Within DFT (r2SCAN), Ag2Zn (P-3m1) is found to have a real dielectric function ε_1(633 nm) of -18 and an imaginary dielectric function ε_2(633 nm) of 5.9.
Within DFT (r2SCAN), the Sc-Ag-Au compound Sc2AgAu2 (P4/mbm) is found to have a real dielectric function ε_1(633 nm) of -4.6 and an imaginary dielectric function ε_2(633 nm) of 12.
Within r2SCAN+rVV10, the rhodium tin telluride RhSnTe4 (C2/m) is found to have a real dielectric function ε_1(633 nm) of 12 and an imaginary dielectric function ε_2(633 nm) of 19.
Within DFT (r2SCAN), the Y-Au-Ga compound YAuGa4 (Cmcm) is found to have a real dielectric function ε_1(633 nm) of -7.8 and an imaginary dielectric function ε_2(633 nm) of 29.
Within DFT (r2SCAN), LaTcSiN (P4/nmm) is found to have a real dielectric function ε_1(633 nm) of 8.1 and an imaginary dielectric function ε_2(633 nm) of 12.
the Sc-Pd-Pt compound Sc4PdPt3 (P4/mmm) was studied in DFT (r2SCAN), where its real dielectric function ε_1(633 nm) equals -5.6 and its imaginary dielectric function ε_2(633 nm) equals 6.4.
the Ca-Ag-Ga compound Ca2Ag12Ga5 (R-3m) was studied in DFT (r2SCAN), where its real dielectric function ε_1(633 nm) equals -19 and its imaginary dielectric function ε_2(633 nm) equals 14.
the Ta-Pd-Pt compound TaPdPt4 (C2/m) was studied in DFT (r2SCAN), where its real dielectric function ε_1(633 nm) equals 6.0 and its imaginary dielectric function ε_2(633 nm) equals 32.
Within DFT (r2SCAN), the calcium palladium silicide CaPd2Si3 (C2/m) is found to have a real dielectric function ε_1(633 nm) of -4.0 and an imaginary dielectric function ε_2(633 nm) of 18.
the Mg-Pt-Cu compound Mg6Pt5Cu (P2/m) was studied in DFT (r2SCAN), where its real dielectric function ε_1(633 nm) equals -11 and its imaginary dielectric function ε_2(633 nm) equals 16.
the Hf-Rh-Ir compound HfRhIr2 (P4/mmm) was studied in DFT (r2SCAN), where its real dielectric function ε_1(633 nm) equals -2.4 and its imaginary dielectric function ε_2(633 nm) equals 21.
Within DFT (r2SCAN), Ti2IrZn (P4/mmm) is found to have a real dielectric function ε_1(633 nm) of 0.48 and an imaginary dielectric function ε_2(633 nm) of 25.
Within DFT (r2SCAN), Ti2NbZn2 (P-1) is found to have a real dielectric function ε_1(633 nm) of 0.57 and an imaginary dielectric function ε_2(633 nm) of 24.
Within r2SCAN+rVV10, EuCd2Sb2 (P-3m1) is found to have a real dielectric function ε_1(633 nm) of 19 and an imaginary dielectric function ε_2(633 nm) of 6.1.
Within DFT (r2SCAN), CuZn2 (Cmcm) is found to have a real dielectric function ε_1(633 nm) of -6.1 and an imaginary dielectric function ε_2(633 nm) of 6.6.
Within DFT (r2SCAN), the magnesium rhodium palladium boride MgRhPd2B (P4/mmm) is found to have a real dielectric function ε_1(633 nm) of -0.88 and an imaginary dielectric function ε_2(633 nm) of 36.